Simulation summary

| compound | symmetry | system | functional | remark | effective mass of electrons [m_0] |
|---|---|---|---|---|---|
| NbSeI2 | - | freestanding sheet | AM05 | doubtful | 0.37 |
| LaPb2TaO6 | C2/m | - | r2SCAN meta-GGA | - | 0.38 |